Calculated properties

bare Mo(110), C atom (bonded to H and 2 C, and to Mo of the surface; C-C 1.43 to 1.45 Å, C-surface Mo 2.20 Å; one of 2 alike) of intact adsorbed SiPh(OMe)3, coverage 0.65 per nm² by RPBE ΔSCF on r2SCAN+rVV10 geometries (remark: its lab check passed, but had no case like this) → BE(C 1s) relative to the Fermi edge with single-line experimental calibration 283.99 eV
hydroxylated wurtzite ZnO(0001) (5.6 bridging OH/nm²), C atom (in CH3Zn; bonded to 3 H and Zn) of the adsorbed product of the step O-H* + ZnMe2 → O-ZnMe* + CH4, 0.92 nm⁻² coverage by PBEsol ΔSCF on r2SCAN+rVV10 geometries (remark: its lab check passed, but had no case like this; the slab has an unscreened polarization field; the slab's own field lowers the top's lines by roughly 0.2 eV against the substrate's; the product may have lower forms) → BE(C 1s) relative to E_vac of the surface prior to adsorption (single-line experimental calibration) 287.22 eV
pristine p(2×2)-reconstructed Ge(100) with buckled dimers, C atom (bonded to 2 H and C, and to Ge of the surface; one of 2 alike) of intact adsorbed C2H4, 0.78 nm⁻² coverage by r2SCAN ΔSCF on r2SCAN+rVV10 geometries → BE(C 1s) relative to E_vac of the surface prior to adsorption (single-line experimental calibration) 288.55 eV
clean anatase TiO2(101), C atom (in C4H12HfN2; bonded to 3 H and N; one of 4 alike) of the adsorbed product of the step Hf(NMe2)3* → Hf(NMe2)2* + NMe2* (earlier: Hf(NMe2)4 dissociates at its bond to NMe2), 0.86 nm⁻² coverage by r2SCAN ΔSCF on r2SCAN+rVV10 geometries (remark: its lab check passed, but had no case like this; the product may have lower forms) → BE(C 1s) relative to E_vac of the surface prior to adsorption (single-line experimental calibration) 290.53 eV
bare Co(0001) slab, C atom (bonded to 3 H and N; one of 6 alike) of intact adsorbed SiH(NMe2)3, 1.19 nm⁻² coverage by PBEsol ΔSCF on r2SCAN+rVV10 geometries (remark: its lab check passed, but had no case like this; at best metastable, as a reacted form is lower; the hole is probably overscreened in this small cell) → BE(C 1s) relative to the Fermi edge with single-line experimental calibration 285.86 eV
bare InP(110), C atom (bonded to 3 H and C; one of 2 alike) of intact adsorbed iPrOH, coverage 0.68 per nm² by PBEsol ΔSCF on r2SCAN+rVV10 geometries (remark: its lab check passed, but had no case like this) → BE(C 1s) relative to E_vac of the surface prior to adsorption (single-line experimental calibration) 289.94 eV
bare W(110) slab, C atom (bonded to H, 2 C and Ru, and to W of the surface) of intact adsorbed (2,4-dimethylpentadienyl)(ethylcyclopentadienyl)ruthenium, 0.88 nm⁻² coverage by PBEsol ΔSCF on r2SCAN+rVV10 geometries (remark: its lab check passed, but had no case like this; partly dissociated, with a bond stretched by over 18%) → BE(C 1s) relative to the Fermi edge with single-line experimental calibration 284.94 eV
(0001)-oriented β-Si3N4 with surface concentrations of 6.0 × 10¹⁴ OH/cm² and 6.0 × 10¹⁴ NH/cm², C atom (bonded to 3 H and C; 2.7 Å above the adsorbate-free surface's top heavy atom) of intact adsorbed GaEt3, 0.67 nm⁻² coverage by HSE06 ΔSCF on r2SCAN+rVV10 geometries (remark: its lab check passed, but had no case like this; the surface is metastable, as it has a lower form) → BE(C 1s) relative to E_vac of the surface prior to adsorption (single-line experimental calibration) 289.30 eV
bare, unpassivated (-111) surface of the monoclinic polymorph of HfO2, C atom (bonded to 2 H and 2 C) of intact adsorbed EtCOOH, 0.76 nm⁻² coverage by HSE06 ΔSCF on r2SCAN+rVV10 geometries (remark: its lab check passed, but had no case like this; at best metastable, as a reacted form is lower; a bond of the surface opens) → BE(C 1s) relative to E_vac of the surface prior to adsorption (single-line experimental calibration) 290.07 eV
bare Cu(111) slab, C atom (bonded to O and Co, and to Cu of the surface; one of 4 alike) of intact adsorbed Co2(CO)8, 1.14 nm⁻² coverage by PBEsol ΔSCF on r2SCAN+rVV10 geometries (remark: its lab check passed, but had no case like this; at best metastable, as a reacted form is lower) → BE(C 1s) relative to the Fermi edge with single-line experimental calibration 285.96 eV
(101) face of alpha-cristobalite SiO2 carrying 4.9 hydroxyls per square nanometre as single silanols, C atom (in a molecule with no bond to the surface; bonded to 3 H and C) of intact adsorbed Si(nPr)(OMe)3, 0.61 nm⁻² coverage by r2SCAN ΔSCF on r2SCAN+rVV10 geometries (remark: its lab check passed, but had no case like this) → BE(C 1s) relative to E_vac of the surface prior to adsorption (single-line experimental calibration) 291.06 eV
bare Pd(111) slab, C atom (in C2H5; bonded to 3 H and C; one of 2 alike) of reacted AlEt3 (split into C2H5Al (on Pd) and 2 × C2H5 (on Pd)), 0.95 nm⁻² coverage by PBEsol ΔSCF on r2SCAN+rVV10 geometries (remark: its lab check passed, but had no case like this; other products may be lower) → BE(C 1s) relative to the Fermi edge with single-line experimental calibration 283.87 eV